GaAlAsP [Pmm2] (at 3 GPa) was studied in PBEsol+SOC, where its computed minimum vertical band gap equals 1.260 eV. Within EAM (force field), Fe₂Co₂PtNi₃ [#25] (uniaxial [100] strain of -2.4%) is found to have an energy relative to the unstrained structure of 1.328 meV per atom and a tension-positive uniaxial stress of -1.366 GPa. thortveitite-type In₂Ge₂O₇ [#12] (uniaxial [010] strain of -1%) was studied in PBEsol, where its lowest zone-center optical phonon frequency (negative if imaginary) equals -52.90 cm^-1, its one-third of the trace of the high-frequency dielectric tensor equals 3.940 and its direction-averaged n(0) equals 1.985. Ga₃AlAs₄ [#160] (uniaxial [11̄00] strain of +4.5%) was studied in PBEsol, where its computed minimum vertical band gap equals 0.257 eV. As measured, Ga0.75Al0.25As (alloy, F-43m) has a band gap of 1.81 eV (film, 300 K, direct, reflectivity). Ga5InAs6 [P3m1] was studied in rSCAN, where its hole eff. mass (directional harmonic avg.) equals 0.125 m_e. Within PET-OMAD-S (machine-learned potential), CaZrNP [#160] is found to have a second-order elastic constant C44 of 89.53 GPa, a Hill-averaged Poisson ratio of 0.258, a longitudinal wave speed cL in a polycrystal of 6.799 km s⁻¹, an isotropic aggregate VS of 3.882 km s⁻¹ and a Debye temperature from elastic constants of 505.7 K. Within PBE, B2 ScAl [#221] (under biaxial strain of +4.5% in the (111) plane, other dimensions fixed) is found to have a lowest zone-center optical phonon frequency (negative if imaginary) of 224.9 cm^-1. Within PET-OMat-S (machine-learned potential), ZnIn2S4 [Fmm2] is found to have a configurational energy (I4̄ ordering taken as zero) of -1.550 meV per atom. Hf₄S₇Se [#160] was studied in mBJ, where its computed minimum vertical band gap equals 1.394 eV. Within HSE06, wurtzite InN [P63mc] is found to have a computed band gap Eg of 0.7 eV. When InN (P63mc) is measured, the band gap is 0.7 eV (wurtzite, 298 K, approximate). Within PET-MAD-S 1.6 (machine-learned potential), a sheet of CaSnF2I2 is found to have an in-plane ⟨Y2D⟩ of 53.91 N/m. TiMo2NbS8 [P3m1] (+2% biaxial strain in the (0001) plane) was studied in PBE+D3(BJ), where its density of states N(E) averaged over approximately EF ± 0.4 eV equals 0.324 states/eV per atom, its energy relative to the unstrained structure equals 10.04 meV per atom and its direction-averaged in-plane stress σip (positive for tension) equals 4.710 GPa. A two-dimensional structure of GeTaVS₆ (uniaxial strain of +6% in the sheet plane, transverse to the shortest primitive vector) was studied in LDA (remark: doubtful: the gap is so narrow that the bands may be crossed or inverted), where its computed band gap Eg equals 0.1 eV. In₃PSb₂ [#156] was studied in r2SCAN, where its enthalpy of formation equals -0.2 eV/atom. Zr₃N₂O₃ [#63] (at 6 GPa) was studied in PBE, where its computed band gap Eg equals 2.9 eV. Within PBE+D3(BJ), TiSnSe₄ [#156] (under biaxial strain of +2% in the (0001) plane, other dimensions fixed) is found to have an energy relative to the unstrained structure of 6.448 meV per atom and a direction-averaged in-plane stress σip (positive for tension) of 2.307 GPa.